| crystal | symmetry | functional | result | experiment |
|---|---|---|---|---|
| Ag<sub>3</sub>Cu | R-3m | EAM (force field) | elastic stiffness c44 30.68 GPa; polycrystalline Poisson's ratio ν (Hill average) 0.358; longitudinal sound velocity v<sub>l</sub> (polycrystalline) 4.048 km s⁻¹; polycrystalline transverse sound velocity 1.901 km s⁻¹; Debye temperature (elastic) 253.7 K | - |
| Y2BiTe | R-3m | MACE-MPA-0 (machine-learned potential) | elastic stiffness c44 43.92 GPa; polycrystalline Poisson's ratio ν (Hill average) 0.279; longitudinal sound velocity v<sub>l</sub> (polycrystalline) 3.617 km s⁻¹; polycrystalline transverse sound velocity 2.002 km s⁻¹; Debye temperature (elastic) 212.2 K | - |
| LaCu<sub>2</sub>Zn<sub>4</sub> | I4/mmm | MACE-MPA-0 (machine-learned potential) | elastic stiffness c44 30.21 GPa; polycrystalline Poisson's ratio ν (Hill average) 0.316; longitudinal sound velocity v<sub>l</sub> (polycrystalline) 4.001 km s⁻¹; polycrystalline transverse sound velocity 2.076 km s⁻¹; Debye temperature (elastic) 270.6 K | - |
| TiMn<sub>2</sub>Ga<sub>5</sub> | I4/mmm | MACE-MPA-0 (machine-learned potential) | elastic stiffness c44 65.99 GPa; polycrystalline Poisson's ratio ν (Hill average) 0.273; longitudinal sound velocity v<sub>l</sub> (polycrystalline) 5.036 km s⁻¹; polycrystalline transverse sound velocity 2.815 km s⁻¹; Debye temperature (elastic) 382.4 K | - |
| perovskite SrFeO<sub>3</sub> | - | HISS | elastic stiffness c44 124.5 GPa; largest local spin magnetic moment μ<sub>spin</sub> 3.749 Bohr magnetons; polycrystalline Poisson's ratio ν (Hill average) 0.240; longitudinal sound velocity v<sub>l</sub> (polycrystalline) 7.555 km s⁻¹; polycrystalline transverse sound velocity 4.420 km s⁻¹; Debye temperature (elastic) 652.9 K | ordered moment 2.7 μB (cubic perovskite, for Fe, spiral order, near-stoichiometric oxygen) |
| LiScPdGe | F-43m | PBEsol | elastic stiffness c44 88.76 GPa; polycrystalline Poisson's ratio ν (Hill average) 0.286 | - |
| CaLaAl<sub>2</sub>Si<sub>2</sub> | C2/m | SevenNet-0 (machine-learned potential) | elastic stiffness c44 22.02 GPa; polycrystalline Poisson's ratio ν (Hill average) 0.311; longitudinal sound velocity v<sub>l</sub> (polycrystalline) 4.851 km s⁻¹; polycrystalline transverse sound velocity 2.540 km s⁻¹; Debye temperature (elastic) 298.0 K | - |
| La2Pd6Al | P-3m1 | SevenNet-l3i5 (machine-learned potential) | elastic stiffness c44 18.20 GPa; polycrystalline Poisson's ratio ν (Hill average) 0.394; longitudinal sound velocity v<sub>l</sub> (polycrystalline) 3.973 km s⁻¹; polycrystalline transverse sound velocity 1.662 km s⁻¹; Debye temperature (elastic) 207.8 K | - |
| Cd<sub>2</sub>SeTe | I-42d | SevenNet-l3i5 (machine-learned potential) | elastic stiffness c44 18.15 GPa; polycrystalline Poisson's ratio ν (Hill average) 0.349; longitudinal sound velocity v<sub>l</sub> (polycrystalline) 3.147 km s⁻¹; polycrystalline transverse sound velocity 1.515 km s⁻¹; Debye temperature (elastic) 158.1 K | - |
| Al5PSb4 | I-4 | SevenNet-0 (machine-learned potential) | elastic stiffness c44 24.22 GPa; polycrystalline Poisson's ratio ν (Hill average) 0.346; H<sub>V</sub> (empirical estimate) 2.901 GPa; longitudinal sound velocity v<sub>l</sub> (polycrystalline) 4.581 km s⁻¹; polycrystalline transverse sound velocity 2.223 km s⁻¹; Debye temperature (elastic) 245.2 K | - |
| In4AsSb3 | I-42m | PBEsol | elastic stiffness c44 28.28 GPa; polycrystalline Poisson's ratio ν (Hill average) 0.296; H<sub>V</sub> (empirical estimate) 3.252 GPa; longitudinal sound velocity v<sub>l</sub> (polycrystalline) 3.621 km s⁻¹; polycrystalline transverse sound velocity 1.950 km s⁻¹; Debye temperature (elastic) 202.1 K | - |
| Fe<sub>7</sub>Co<sub>5</sub>Ni<sub>2</sub> | P4/mmm | PET-OMat-S (machine-learned potential) | elastic stiffness c44 115.2 GPa; polycrystalline Poisson's ratio ν (Hill average) 0.361 | - |
| Co<sub>3</sub>PtCu<sub>3</sub> | R3m | MACE-MPA-0 (machine-learned potential) | elastic stiffness c44 57.61 GPa; polycrystalline Poisson's ratio ν (Hill average) 0.309; longitudinal sound velocity v<sub>l</sub> (polycrystalline) 4.919 km s⁻¹; polycrystalline transverse sound velocity 2.585 km s⁻¹; Debye temperature (elastic) 372.5 K | - |
| Ti<sub>4</sub>NbGa<sub>3</sub> | I4/mmm | PET-OMAD-S (machine-learned potential) | elastic stiffness c44 80.63 GPa; polycrystalline Poisson's ratio ν (Hill average) 0.388; longitudinal sound velocity v<sub>l</sub> (polycrystalline) 4.979 km s⁻¹; polycrystalline transverse sound velocity 2.128 km s⁻¹; Debye temperature (elastic) 286.2 K | - |
| ScFe<sub>3</sub> | R-3m | MACE-MPA-0 (machine-learned potential) | elastic stiffness c44 66.60 GPa; polycrystalline Poisson's ratio ν (Hill average) 0.261 | - |
| Fe<sub>7</sub>Co<sub>2</sub> | P-3m1 | PET-OMat-S (machine-learned potential) | elastic stiffness c44 80.07 GPa; polycrystalline Poisson's ratio ν (Hill average) 0.279; longitudinal sound velocity v<sub>l</sub> (polycrystalline) 5.969 km s⁻¹; polycrystalline transverse sound velocity 3.307 km s⁻¹; Debye temperature (elastic) 485.9 K | - |